DFT results

crystal & space group & functional & bulk modulus B [GPa] \\
\hline
Cd4ZnSTe4 & R3m & Stillinger-Weber (force field) & 48 \\
MgB$_2$Se$_2$S$_2$ & Cm & DFT-PBEsol & 37 \\
HgSc2Se4 & P-42m & DFT-PBEsol & 26 \\
SrBePH & P3m1 & DFT-PBEsol & 70 \\
Au$_5$SiP & P4/mmm & PET-OMat-S (machine-learned potential) & 115 \\
In$_5$GaP$_5$Bi & Pmm2 & GFN1-xTB (tight binding) & 62 \\
Nb3CrC4 & Pm-3m & HISS & 322 \\
ScAg$_2$In$_4$ & P4/mmm & DFT-PBEsol & 75 \\
MgY$_2$Ag & P4/mmm & MACE-MPA-0 (machine-learned potential) & 50 \\
Be2Zn2Se3S & Cm & DFT-PBEsol & 75 \\
zinc silicon nitride (ZnSiN$_2$) & R3m & rev-vdW-DF2 & 175 \\
Zr6MnFe2Rh3 & Cmmm & MACE-MPA-0 (machine-learned potential) & 143 \\
Mg$_3$Y$_6$Al$_2$In & Immm & DFT-HSE06 & 56 \\
MgTl$_2$Cl$_4$ & C2/m & DFT-PBEsol & 18 \\
magnesium silicon arsenide (MgSiAs$_2$) & Pna2$_1$ & MACE-MPA-0 (machine-learned potential) & 66 \\
CdSnBr6 & R-3 & BEEF-vdW & 19 \\